Calculations on the gas-phase dissociative ionization e⁻ + SiH2=NH → SiH2⁺ + NH + 2 e⁻ (parent molecule: silanimine) with CCSD(T)//ωB97X-D3(BJ) (remark: not checked against measurements) yield a thermodynamic energy threshold E_thr at 0 K of 13.73 eV.